Calculations on the etch step (*N)2(*NH)Ti(NH2) + HF(g) → (*N)2(*NH)TiF + NH3(g) (HF replacing NH2; Ti in place of the reacting Si atom) on β-Si3N4(0001) with surface group densities of 6.0 nm⁻² for NH2 and 6.0 nm⁻² for NH (supercell cross-section 1.50 nm²) with r2SCAN+rVV10 yield a change in the cell's outward dipole (after the step, with any gaseous product gone, from the surface before the step) of -0.20 e Å.
With r2SCAN+rVV10, we obtain for the etch step (*Ge)2(*GeH)Ge(OH) + HF(g) → (*Ge)2GeF(OH) + *GeH2 (HF breaking the Ge-Ge dimer bond) on germanium (100) surface in the 2×1 reconstruction with one hydrogen atom at each end of every dimer (supercell cross-section 1.28 nm²) a change in the cell's outward dipole (at the transition state, from the surface before the step) of -0.09 e Å, a Hirshfeld charge of the reacting F atom (at the transition state) of -0.16 e, a Hirshfeld charge of the reacting H atom (at the transition state) of 0.08 e and a change in the cell's outward dipole (with the products adsorbed, from the surface before the step) of -0.08 e Å.
With r2SCAN+rVV10, we obtain for the etch step (*O)3Si(NH2) + HF(g) + H2O(g) → (*O)3SiF + H2O(g) + NH3(g) (HF replacing NH2, with H2O as the proton's relay) on α-cristobalite SiO2(101) with 4.9 NH2 per nm² (1.63 nm² cell) (remark: the surface is metastable, as it has a lower form) a change in the cell's outward dipole (after the step, with any gaseous product gone, from the surface before the step) of -0.32 e Å.